orthorhombic YbUTe4 (space group Imm2) was studied in r2SCAN+rVV10, where its N(E_F) with SOC equals 1.07 per eV per atom.

Within r2SCAN+rVV10, Bi2SbAs (space group R3m) is found to have a N(E_F) with SOC of 0.17 per eV per atom.

ThZn3Ga (space group I4mm) was studied in r²SCAN, where its N(E_F) with SOC equals 0.30 per eV per atom.

Within r2SCAN+rVV10, orthorhombic Ca3GaBi3 (space group Pnma) is found to have a N(E_F) with SOC of 0.08 per eV per atom.

Within r²SCAN, monoclinic SrGaSn3 (space group C2/m) is found to have a N(E_F) with SOC of 0.38 per eV per atom.

Within r²SCAN, orthorhombic Co2Ir (space group Pnma) is found to have a N(E_F) with SOC of 0.90 per eV per atom and a cohesive energy with SOC of 5.17 eV/atom.

Within r2SCAN+rVV10, orthorhombic AuGe3Te4 (space group Amm2) is found to have a N(E_F) with SOC of 0.33 per eV per atom.

Within r²SCAN, monoclinic Cu5Au6Zn (space group P2/m) is found to have a N(E_F) with SOC of 0.29 per eV per atom.